Computed values

- Zr2NbGa in P4/mmm: r²SCAN wavelength of the dip in reflectivity 550 nm, reflectance at the dip 50 %
- Sr5Mg4In in P4/mmm: r²SCAN wavelength of the dip in reflectivity 660 nm, reflectance at the dip 53 %
- Li2YIn in Fm-3m: r²SCAN wavelength of the dip in reflectivity 650 nm, reflectance at the dip 42 %
- Ba2YSe3 in P-3m1: r²SCAN+rVV10 wavelength of the dip in reflectivity 680 nm, reflectance at the dip 3 %
- DyPdTl in P-62m: r²SCAN wavelength of the dip in reflectivity 440 nm, reflectance at the dip 45 %
- La3Ir2Si4 in C2/m: r²SCAN wavelength of the dip in reflectivity 570 nm, reflectance at the dip 41 %
- MnCo2 in I4/mmm: r²SCAN wavelength of the dip in reflectivity 500 nm, reflectance at the dip 51 %
- PdCuGa6 in C2/m: r²SCAN wavelength of the dip in reflectivity 670 nm, reflectance at the dip 69 %